r2SCAN shifted to the HSE06 gap run on Er2S3 in Pnma finished: refractive index at 589 nm (along a) = 2.90, refractive index at 589 nm (along b) = 2.88, refractive index at 589 nm (along c) = 3.00